Computed values

With RPBE//r2SCAN+rVV10, we obtain for the reaction Ru(dmpd)2 → Ru(dmpd)* + dmpd* (Ru(dmpd)2 = bis(2,4-dimethylpentadienyl)ruthenium) on bare Pt(111) slab (1.07 nm² surface unit cell) (remark: r2SCAN+rVV10 missed its lab check on barriers; a higher saddle may lie on the way; an unconfirmed saddle; its electronic state is in doubt) an ETS relative to the separated reactants of 1.81 eV.
Calculations on the reaction O-[C3H9Si]* + Ru(EtCp)2 → O-Ru(EtCp)* + [C3H9Si]EtCp (Ru(EtCp)2 = bis(ethylcyclopentadienyl)ruthenium) at a full inhibitor layer of (dimethylamino)trimethylsilane (bound by SiMe3(NMe2) + H* → SiC3H9* + C2H7N; 2.8 per nm²) on native cobalt oxide, modelled as wurtzite CoO(0001) with 5.7 bridging OH/nm² (1.40 nm² surface unit cell) with rev-vdW-DF2//r2SCAN+rVV10 (remark: not checked against measurements; from a constrained structure, not a true saddle; this method nearly closes the oxide's gap) yield an ETS relative to the separated reactants of 5.74 eV and an activation barrier from the adsorbed state of 6.29 eV.
With r2SCAN+rVV10, we obtain for the reaction O-H* + Hf(NMe2)4 → O-Hf(NMe2)3* + HNMe2 (Hf(NMe2)4 = tetrakis(dimethylamido)hafnium) at a full inhibitor layer of butanoic acid (bound by nPrCOOH + OH* → C4H7O2* + H2O; 5.0 per nm²), less one molecule per cell, on amorphous HfO2 with 6.7 OH per nm² (1.19 nm² cell) (remark: not checked against measurements; a surface atom is drawn up, over an unknown barrier; an unconfirmed saddle; one patch of a glass that a learned potential made; the top may be a constrained point on the way into the layer) an ETS relative to the separated reactants of 0.42 eV, an activation barrier from the adsorbed state of 1.28 eV and a TS energy on the inhibited surface relative to that on the uninhibited surface, each at its best site of 2.48 eV.
Calculations on the reaction C4H9S* + H2O → BuSH + OH* at a full inhibitor layer of butanethiol (bound by BuSH + OH* → C4H9S* + H2O; 3.8 per nm²) on disordered RuO2 layer on Ru(0001), with 3.8 OH per nm² (a model of ruthenium's native oxide) (1.57 nm² cell) with r2SCAN+rVV10 (remark: this method missed its lab check on layers' densities and losses; a higher saddle may lie on the way; a structure isn't fully relaxed; one patch of a glass that a learned potential made) yield an ETS relative to the separated reactants of 1.01 eV.
With r2SCAN+rVV10, we obtain for the reaction MoO2(acac)2 → MoO2(acac)* + acac* (MoO2(acac)2 = bis(acetylacetonato)dioxomolybdenum) on bare Ru(0001) slab (1.57 nm² surface unit cell) (remark: this method missed its lab check on barriers; a higher saddle may lie on the way; an unconfirmed saddle) an ETS relative to the separated reactants of -3.35 eV.
Calculations on the reaction [C6H6N]* + HfCl4 → Cl* + [C6H6N]HfCl3 at a full inhibitor layer of aniline (bound by aniline + OH* → C6H6N* + H2O; 3.3 per nm²) on (0001)-oriented hexagonal La2O3 with a hydroxyl-terminated surface carrying 10.0 OH sites per nm² (1.20 nm² surface unit cell) with HSE06-D3(BJ)//r2SCAN+rVV10 (remark: not checked against measurements; from a constrained structure, not a true saddle; the constraint may raise the top; the products lie above the transition state; the slab has a lower form; the surface has many forms, and lower ones may exist) yield an ETS relative to the separated reactants of -0.61 eV.
With HSE06-D3(BJ)//r2SCAN+rVV10, we obtain for the reaction O-[C3H9Si]* + CoCp(CO)2 → O-Co(CO)2* + [C3H9Si]C5H5 (CoCp(CO)2 = dicarbonyl(cyclopentadienyl)cobalt) at a full inhibitor layer of (dimethylamino)trimethylsilane (bound by SiMe3(NMe2) + H* → SiC3H9* + C2H7N; 2.8 per nm²), less one molecule per cell, on non-crystalline SiO2 with 4.1 surface OH groups per square nanometer (1.45 nm² surface unit cell) (remark: not checked against measurements; from a constrained structure, not a true saddle; one patch of a glass that a learned potential made; the slab has a lower form) an ETS relative to the separated reactants of 3.76 eV and an activation barrier from the adsorbed state of 4.43 eV.
With HSE06-D3(BJ)//r2SCAN+rVV10, we obtain for the reaction [C6H6N]* + HfCl4 → Cl* + [C6H6N]HfCl3 at a full inhibitor layer of aniline (bound by aniline → C6H6N* + H*; 2.7 per nm²) on pristine amorphous Al2O3 (1.11 nm² surface unit cell) (remark: not checked against measurements; from a constrained structure, not a true saddle; one patch of a glass that a learned potential made; the products lie above the transition state) an ETS relative to the separated reactants of -0.72 eV.
With optB88-vdW//r2SCAN+rVV10, we obtain for the reaction N-H* + MoCp2H2 → N-MoH(C5H5)2* + H2 (MoCp2H2 = bis(cyclopentadienyl)dihydridomolybdenum) at a full inhibitor layer of acetic acid (bound by AcOH + NH2* → C2H3O2* + NH3; 4.3 per nm²), less one molecule per cell, on amorphous Si3N4 with 4.3×10¹⁴ cm⁻² NH2 and 4.3×10¹⁴ cm⁻² NH (1.16 nm² surface unit cell) (remark: not checked against measurements; a structure isn't fully relaxed; from a constrained structure, not a true saddle; its edge-sharing tetrahedra may be unusually reactive; one patch of a glass that a learned potential made; the slab has a lower form) an ETS relative to the separated reactants of 2.26 eV, an activation barrier from the adsorbed state of 3.30 eV and a TS energy on the inhibited surface relative to that on the uninhibited surface, each at its best site of 0.68 eV.
With optB88-vdW//r2SCAN+rVV10, we obtain for the reaction MoO2Cl2 → MoO2Cl2* (between the inhibitors) at a full inhibitor layer of CF3C2H4SH (bound by CF3C2H4SH → C3H4SF3* + ½ H2; 5.9 per nm²) on bare Mo(110) slab (1.54 nm² surface unit cell) (remark: not checked against measurements; the inhibitors move aside, over an unknown barrier; the top may be a constrained point on the way into the layer) an ETS relative to the separated reactants of 2.93 eV.
Calculations on the reaction Ru(EtCp)2 → C14H17Ru* + H* (by C-H scission; Ru(EtCp)2 = bis(ethylcyclopentadienyl)ruthenium) at a full inhibitor layer of thiophene (bound by thiophene → C4H3S* + ½ H2; 4.7 per nm²) on bare Cu(111) (1.48 nm² cell) with r2SCAN+rVV10 (remark: not checked against measurements; a higher saddle may lie on the way; an unconfirmed saddle; the inhibitors move aside, over an unknown barrier) yield an ETS relative to the separated reactants of 2.11 eV, an activation barrier from the adsorbed state of 2.94 eV and a TS energy on the inhibited surface relative to that on the uninhibited surface, each at its best site of 2.15 eV.
With r2SCAN+rVV10, we obtain for the reaction Mo(PhEt)* + H2 → Mo(H2)* + PhEt (with the co-reactant's H-H bond parted) on hydroxylated monoclinic ZrO2(-111), with 4.5 bridging OH per nm², carrying the product of Mo(PhEt)2 → Mo(PhEt)* + PhEt (1.33 nm² surface unit cell) (remark: not checked against measurements; a lower path may exist; a spin crossing wasn't calculated; the precursor's own reaction is doubtful; the products lie above the transition state; the saddle covers only an earlier part of the step) an ETS relative to the separated reactants of 0.02 eV.
Calculations on the reaction Ru(EtCp)2 → C14H17Ru* + H* (by C-H scission, on the surface's metal atoms; Ru(EtCp)2 = bis(ethylcyclopentadienyl)ruthenium) at a full inhibitor layer of (dimethylamino)trimethylsilane (bound by SiMe3(NMe2) → SiC3H9* + C2H6N*; 1.2 per nm²) on W(110) + (2×1)-O(3-fold hollow) at θ = 1/2 (1.70 nm² surface unit cell) with r2SCAN+rVV10 (remark: not checked against measurements) yield an ETS relative to the separated reactants of 0.36 eV, an activation barrier from the adsorbed state of 1.45 eV, a TS energy on the inhibited surface relative to that on the uninhibited surface, each at its best site of 0.85 eV and a reaction energy to the adsorbed products, relative to the separated reactants of -0.45 eV.
Calculations on the reaction [I]* + Ru(EtCp)2 → EtCp* + [I]Ru(EtCp)* (Ru(EtCp)2 = bis(ethylcyclopentadienyl)ruthenium) at a full inhibitor layer of iodoethane (bound by EtI → C2H5* + I*; 1.7 per nm²), less one molecule per cell, on pristine (100) surface of TiN (1.78 nm² surface unit cell) with r2SCAN+rVV10 (remark: not checked against measurements) yield an ETS relative to the separated reactants of 0.49 eV, an activation barrier from the adsorbed state of 2.04 eV, a reaction energy to the adsorbed products, relative to the separated reactants of -0.23 eV and a ΔE_rxn (separated reactants → separated products) of 1.95 eV.
Calculations on the reaction Hf(NMe2)4 → C8H23HfN4* + H* (by C-H scission; Hf(NMe2)4 = tetrakis(dimethylamido)hafnium) at a full inhibitor layer of ethanol (bound by EtOH → C2H5O* + H*; 5.1 per nm²), less one molecule per cell, on clean (001) surface of C54-TiSi2 (1.57 nm² surface unit cell) with rev-vdW-DF2//r2SCAN+rVV10 (remark: not checked against measurements; a lower path may exist; the inhibitors move aside, over an unknown barrier; the slab has a lower form) yield an ETS relative to the separated reactants of 1.06 eV, an activation barrier from the adsorbed state of 1.78 eV and a TS energy on the inhibited surface relative to that on the uninhibited surface, each at its best site of 3.31 eV.
Calculations on the reaction O-H* + HfCl4 → O-HfCl3* + HCl at a full inhibitor layer of (dimethylamino)trimethylsilane (bound by SiMe3(NMe2) + H* → SiC3H9* + C2H7N; 2.8 per nm²), less one molecule per cell, on (0001)-oriented wurtzite ZnO with a hydroxyl-terminated surface carrying 5.6 bridged OH groups/nm² (1.44 nm² surface unit cell) with rev-vdW-DF2//r2SCAN+rVV10 (remark: not checked against measurements; from a constrained structure, not a true saddle; the polar slab has an unscreened field; the products lie above the transition state) yield an ETS relative to the separated reactants of -2.40 eV and a TS energy on the inhibited surface relative to that on the uninhibited surface, each at its best site of 0.00 eV.